First-principles data

HSE06 hybrid DFT predicts that platinum replacing iridium (PtIr) in BaIr$_2$RhGa$_4$ [R$\bar{3}$m] (substitution level 1/8) has a substitution energy E$_{sub}$ of -0.71 eV.
r2SCAN meta-GGA gives the (11$\bar{2}$0) face of CoAg [P3m1] (8.1 Å thick layer) a magnetization M of 0.97 μ_B/atom.